First-principles data

wurtzite-structure AlN with 16.7% of its cation sites occupied by B, (0001) film at -2% biaxial strain, one quasi-random Al40B8N48 cell, uniform polarization reversal through the layered hexagonal structure
functional: DFT (r2SCAN)
remark: not checked against measurements
energy barrier for polarization reversal: 431.1 meV per formula unit
total energy change on polarization reversal with the dopant configuration frozen: 1.7 meV per formula unit

gas-phase dissociative ionization e⁻ + C6H5Br → C6H4Br⁺ (SMILES Brc1[c]cccc1) + H + 2 e⁻, parent molecule: bromobenzene
functional: ωB97M-V//ωB97X-D3(BJ)
0 K thermochemical threshold energy: 13.30 eV